DFT results

| Formula | Space group | Theory | Computed min. direct gap [eV] | lab value |
|---|---|---|---|---|
| RbF (rubidium fluoride) | P6$_{3}$/mmc | DFT (r2SCAN) | 6.44 | RbF (rock salt, Fm-3m): band gap = 10.3 eV (mostly low-temperature values) |